DFT results

| Formula | Case | Functional | Remark | Intrinsic activation energy (adsorbed state to transition state) [eV] | Saddle-point energy relative to the reactant asymptote [eV] | ΔE‡_rev (adsorbed products → TS) [eV] | Overall barrier for reaction and desorption, taken as the largest uphill energy difference from any earlier to any later state [eV] |
|---|---|---|---|---|---|---|---|
| α-cristobalite SiO<sub>2</sub>(101) with a single-silanol density of 4.9 nm⁻² | reaction Si-O-H* + GaMe3 → Si-O-GaMe2* + CH4 (next cycle's ligand exchange; following O-H* + SiCl4 → O-SiCl3* + HCl and then O-SiCl3* + H2O → O-SiCl2(OH)* + HCl and then O-SiCl2(OH)* + H2O → O-SiCl(OH)2* + HCl and then O-SiCl(OH)2* + H2O → O-Si(OH)3* + HCl; the grafted Si is bonded to one O of the surface), simulation cell of area 1.63 nm² | rev-vdW-DF2//r²SCAN+rVV10 | r2SCAN+rVV10 missed its lab check on barriers | 0.70 | 0.00 | 1.49 | 0.70 |